According to r2SCAN ΔSCF on r2SCAN+rVV10 geometries, an O atom (in C13H17HfO; bonded to C and Hf; accepting 2 H bonds from O) of the adsorbed product of the step O-H* + Hf(MeCp)2Me(OMe) → O-Hf(MeCp)2(OMe)* + CH4 on α-cristobalite SiO2(101) with 4.9 single silanols per nm² (coverage 0.61 per nm²) (remark: its lab check passed, but had no case like this; the product may have lower forms) has a BE(O 1s) relative to E_vac of the surface prior to adsorption (single-line experimental calibration) of 537.10 eV, a binding energy offset of the oxygen 1s photoemission peak from the substrate's own peak of -0.87 eV, an O 1s initial-state shift vs. the substrate line of -0.15 eV and a screening component of the substrate-referenced oxygen 1s binding-energy shift of -0.72 eV.

At the r2SCAN meta-GGA level, tantalum substituting for gallium (Ta(Ga)) in IGZO (P2/m, #10) (Ga and Zn ordered in rows, charge +2, atom: O with 1 Ta at 1.85 Å and 2 Zn at 2.03 Å, 1.9 Å from the defect) shows a QTAIM atomic charge of O in the ground state of -1.21 e and a Δq_Bader(O) relative to the pristine bulk of 0.09 e.